DFT results

Within PBE, Ba2Pt in R-3m is found to have a calculated density of 5.68 g cm⁻³, an E$_{coh}$ of 3.77 eV atom⁻¹ and a DOS at E$_{F}$ of 0.47 per eV per atom.

AcIr2Al3 in P6/mmm was studied in PBE, where its calculated density equals 10.03 g cm⁻³, its energy above the convex hull of competing phases equals 98 meV atom⁻¹, its E$_{coh}$ equals 5.45 eV atom⁻¹ and its DOS at E$_{F}$ equals 0.73 per eV per atom.

Within r²SCAN, Ba1 C1 N2 in No. 58 is found to have a calculated density of 3.80 g cm⁻³, an energy above the convex hull of competing phases of -442 meV atom⁻¹ and an E$_{coh}$ of 5.75 eV atom⁻¹. As measured, Ba1 C1 N2 (orthorhombic, Pn21a or Pnma) has a density of 3.11 g/cm³ (single crystal, X-ray density, X-ray diffraction).

KP3Zn4 in R-3m was studied in r2SCAN+rVV10, where its calculated density equals 4.16 g cm⁻³, its energy above the convex hull of competing phases equals -3 meV atom⁻¹ and its E$_{coh}$ equals 2.68 eV atom⁻¹.

Within r2SCAN+rVV10, Be1 Cs1 P1 Se4 in No. 82 is found to have a calculated density of 4.07 g cm⁻³, an energy above the convex hull of competing phases of 2 meV atom⁻¹ and an E$_{coh}$ of 3.46 eV atom⁻¹.

AgCdInS3 in P1 was studied in r²SCAN, where its calculated density equals 4.80 g cm⁻³, its energy above the convex hull of competing phases equals 14 meV atom⁻¹ and its E$_{coh}$ equals 3.17 eV atom⁻¹.

Within r2SCAN+rVV10, KBICl3 in P21 is found to have a calculated density of 2.77 g cm⁻³ and an E$_{coh}$ of 3.44 eV atom⁻¹.

Within r²SCAN, WO3 in P31m is found to have a calculated density of 6.36 g cm⁻³, an energy above the convex hull of competing phases of 13 meV atom⁻¹ and an E$_{coh}$ of 6.42 eV atom⁻¹. Measurements on WO3 (P21/c) find a density of 7.16 g/cm³ (specific gravity) and a cohesive energy of 2439.8 kJ/mol (atomisation enthalpy at 298 K).

the cesium technetium phosphide CsTc$_{2}$P$_{2}$ in No. 139 (spin polarisation off) was studied in PBE, where its calculated density equals 5.64 g cm⁻³, its E$_{coh}$ equals 4.71 eV atom⁻¹ and its DOS at E$_{F}$ equals 0.90 per eV per atom.

Within r²SCAN, the rubidium copper sulfide RbCu$_{5}$S$_{3}$ in No. 39 (spin polarisation off) is found to have a calculated density of 5.48 g cm⁻³ and an E$_{coh}$ of 3.64 eV atom⁻¹.

F5 K1 Te1 in No. 57 was studied in r²SCAN, where its calculated density equals 3.58 g cm⁻³, its energy above the convex hull of competing phases equals -42 meV atom⁻¹ and its E$_{coh}$ equals 3.65 eV atom⁻¹. As measured, it has a density of 3.547 g/cm³ (single crystal, 298 K, X-ray density).

the iridium aluminum boride Ir$_{2}$AlB$_{2}$ in No. 139 was studied in PBE, where its calculated density equals 12.54 g cm⁻³, its energy above the convex hull of competing phases equals 36 meV atom⁻¹, its E$_{coh}$ equals 6.54 eV atom⁻¹ and its DOS at E$_{F}$ equals 0.42 per eV per atom.

PtAu in Pm was studied in PBE, where its calculated density equals 19.48 g cm⁻³, its E$_{coh}$ equals 4.25 eV atom⁻¹ and its DOS at E$_{F}$ equals 0.76 per eV per atom.

Within r²SCAN, Ba3AuH5 in P63/mmc is found to have a calculated density of 5.62 g cm⁻³, an energy above the convex hull of competing phases of 60 meV atom⁻¹ and an E$_{coh}$ of 2.96 eV atom⁻¹.

Within r2SCAN+rVV10, LaOI in P4/nmm is found to have a calculated density of 5.94 g cm⁻³, an energy above the convex hull of competing phases of -183 meV atom⁻¹ and an E$_{coh}$ of 5.95 eV atom⁻¹.

the cobalt nickel gallium germanide CoNiGa$_{2}$Ge in No. 156 was studied in PBE, where its calculated density equals 7.77 g cm⁻³, its energy above the convex hull of competing phases equals 11 meV atom⁻¹, its E$_{coh}$ equals 4.05 eV atom⁻¹ and its DOS at E$_{F}$ equals 0.31 per eV per atom.

antiperovskite La$_{3}$SnC was studied in r²SCAN, where its calculated density equals 6.37 g cm⁻³, its energy above the convex hull of competing phases equals -26 meV atom⁻¹, its E$_{coh}$ equals 5.14 eV atom⁻¹ and its DOS at E$_{F}$ equals 0.48 per eV per atom.

BaF6Nb in P-1 was studied in r²SCAN, where its calculated density equals 4.85 g cm⁻³, its energy above the convex hull of competing phases equals 33 meV atom⁻¹ and its E$_{coh}$ equals 5.39 eV atom⁻¹.

Within PBE, the Ni-Au-In compound Ni$_{4}$AuIn in No. 216 is found to have a calculated density of 11.20 g cm⁻³, an energy above the convex hull of competing phases of 71 meV atom⁻¹, an E$_{coh}$ of 4.07 eV atom⁻¹ and a DOS at E$_{F}$ of 1.09 per eV per atom.

B2 TlCl was studied in r2SCAN+rVV10, where its calculated density equals 7.29 g cm⁻³, its energy above the convex hull of competing phases equals -217 meV atom⁻¹ and its E$_{coh}$ equals 3.05 eV atom⁻¹. In experiments on TlCl (Pm-3m), the density is 7 g/cm³ (cubic, 293 K) and the cohesive energy is 2.6 eV per atom.

Within r²SCAN, the sodium lanthanum beryllium nitride NaLaBe$_{4}$N$_{4}$ in No. 125 is found to have a calculated density of 3.80 g cm⁻³ and an E$_{coh}$ of 5.10 eV atom⁻¹.

Within r2SCAN+D4, As1 Cl1 O1 in No. 129 is found to have a calculated density of 4.43 g cm⁻³ and an energy above the convex hull of competing phases of 281 meV atom⁻¹.

Within r²SCAN, MoFeP in Pnma is found to have a calculated density of 8.48 g cm⁻³, an energy above the convex hull of competing phases of 16 meV atom⁻¹, an E$_{coh}$ of 5.02 eV atom⁻¹ and a DOS at E$_{F}$ of 0.37 per eV per atom.

Within r²SCAN, the sodium palladium antimonide NaPdSb in No. 216 is found to have a calculated density of 6.32 g cm⁻³, an energy above the convex hull of competing phases of 196 meV atom⁻¹, an E$_{coh}$ of 2.93 eV atom⁻¹ and a DOS at E$_{F}$ of 0.55 per eV per atom.